r2SCAN+rVV10 with HSE06 band edges run on MgPdF6 (01-12) [R-3]/Al2O3 (01-12) [R-3c] finished: Ev(MgPdF6) - Ev(Al2O3) = -0.868 eV, Ec(MgPdF6) - Ec(Al2O3) = -4.83 eV
r2SCAN+rVV10 with HSE06 band edges run on GaN (110) [F-43m]/CuCl (110) [F-43m] finished: Ev(GaN) - Ev(CuCl) = -1.24 eV, Ec(GaN) - Ec(CuCl) = -0.596 eV
r2SCAN+rVV10 with HSE06 band edges run on KSmS2 (0001) [R-3m]/ZrO2 (101) [P4_2/nmc] (remark: 4f levels left out) finished: Ev(KSmS2) - Ev(ZrO2) = 5.03 eV, Ec(KSmS2) - Ec(ZrO2) = 2.42 eV
r2SCAN+rVV10 with HSE06 band edges run on LiNbO3 (11-20) [R3c]/CaCl2 (100) [Pnnm] finished: Ev(LiNbO3) - Ev(CaCl2) = -0.897 eV, Ec(LiNbO3) - Ec(CaCl2) = -2.91 eV
r2SCAN+rVV10 with HSE06 band edges run on P63mc AlN(10-10) on P63/mmc AgAlO2(11-20) finished: Ev(AlN) - Ev(AgAlO2) = -0.0403 eV, Ec(AlN) - Ec(AgAlO2) = 2.73 eV
r2SCAN+rVV10 with HSE06 band edges run on CdTe (110) [F-43m]/InP (110) [F-43m] finished: Ev(CdTe) - Ev(InP) = 0.0373 eV, Ec(CdTe) - Ec(InP) = -0.0534 eV
r2SCAN+rVV10 with HSE06 band edges run on CdS (110) [F-43m]/GaAs (110) [F-43m] finished: Ev(CdS) - Ev(GaAs) = -1.43 eV, Ec(CdS) - Ec(GaAs) = -0.623 eV
r2SCAN+rVV10 with HSE06 band edges run on K2Se3 (010) [Cmc2_1]/NaLuS2 (10-14) [R-3m], coincidence cell 2 finished: Ev(K2Se3) - Ev(NaLuS2) = 0.568 eV, Ec(K2Se3) - Ec(NaLuS2) = -1.20 eV
r2SCAN+rVV10 with HSE06 band edges run on R-3m CdCN2(11-20) on F-43m GaAs(110) finished: Ev(CdCN2) - Ev(GaAs) = -1.31 eV, Ec(CdCN2) - Ec(GaAs) = 0.984 eV
r2SCAN+rVV10 with HSE06 band edges run on Al5C3N (0001) [P6_3/mmc]/Ge2ON2 (100) [Cmc2_1] finished: Ev(Al5C3N) - Ev(Ge2ON2) = 1.81 eV, Ec(Al5C3N) - Ec(Ge2ON2) = -0.347 eV
r2SCAN+rVV10 with HSE06 band edges run on SrMg2Sb2 (0001) [P-3m1]/Ba4Sb2O (101) [I4/mmm] finished: Ev(SrMg2Sb2) - Ev(Ba4Sb2O) = -0.225 eV, Ec(SrMg2Sb2) - Ec(Ba4Sb2O) = 0.113 eV
r2SCAN+rVV10 with HSE06 band edges run on MgTe2 (100) [Pa-3]/Si2N2O (110) [Cmc2_1] finished: Ev(MgTe2) - Ev(Si2N2O) = 1.82 eV, Ec(MgTe2) - Ec(Si2N2O) = -3.09 eV